Simulation summary

Si-terminated MoSi2(10-11) slab (hexagonal bulk structure) with Mo(C6H6)2 adsorbed | r2SCAN+rVV10//rev-vdW-DF2 (remark: the same calculation in rev-vdW-DF2 missed its lab check on binding energies) | harmonic free energy of adsorption at 10 Pa (200 °C): -0.08 eV | harmonic free energy of adsorption at 10 Pa (300 °C): 0.16 eV
BH2N(C(CH3)(NCH3))(CH3) adsorbate on the Cu(111) slab | r2SCAN+rVV10//rev-vdW-DF2 (remark: the same calculation in rev-vdW-DF2 missed its lab check on binding energies; a lower, chelated state may have been missed) | harmonic free energy of adsorption at 10 Pa (200 °C): -0.29 eV | harmonic free energy of adsorption at 10 Pa (300 °C): 0.01 eV | harmonic free energy of adsorption at 10 Pa (400 °C): 0.30 eV
SiCl3I adsorbed on the (010) surface of NiSi with mixed Ni/Si termination (lattice parameters b < a < c) | optB88-vdW//rev-vdW-DF2 (remark: the same calculation in rev-vdW-DF2 missed its lab check on binding energies) | harmonic free energy of adsorption at 10 Pa (200 °C): 0.57 eV | harmonic free energy of adsorption at 10 Pa (300 °C): 0.82 eV | harmonic free energy of adsorption at 10 Pa (400 °C): 1.07 eV
Al/Ru-terminated RuAl(110) with adsorbed HCN | r2SCAN+rVV10//rev-vdW-DF2 (remark: the same calculation in rev-vdW-DF2 missed its lab check on binding energies; the slab's lower magnetic state isn't used) | harmonic free energy of adsorption at 10 Pa (200 °C): -1.32 eV | harmonic free energy of adsorption at 10 Pa (300 °C): -1.06 eV | harmonic free energy of adsorption at 10 Pa (400 °C): -0.81 eV
Al(CH3CH(CH2)CH3)2(EtCp) adsorbed on Al-terminated Ni2Al3(10-11) | rev-vdW-DF2 (remark: this method missed its lab check on binding energies; an adsorbate's ring lies on the surface, and has nearly left its metal) | harmonic free energy of adsorption at 10 Pa (200 °C): -0.64 eV | harmonic free energy of adsorption at 10 Pa (300 °C): -0.31 eV | harmonic free energy of adsorption at 10 Pa (400 °C): 0.01 eV
O2 on Rh(100) | optB88-vdW//rev-vdW-DF2 (remark: the same calculation in rev-vdW-DF2 missed its lab check on binding energies) | harmonic free energy of adsorption at 10 Pa (200 °C): -0.76 eV | harmonic free energy of adsorption at 10 Pa (300 °C): -0.52 eV | harmonic free energy of adsorption at 10 Pa (400 °C): -0.28 eV